{"compound": "Si2BAs", "space_group": "I-42d, #122", "system": "temperature: 300", "method": "Boltzmann equation in PET-OMAD (on a structure that the potential relaxed and DFT didn't)", "free path beyond which half of the heat is carried at 300 K by the Boltzmann equation in a learned potential [nm]": 314.7}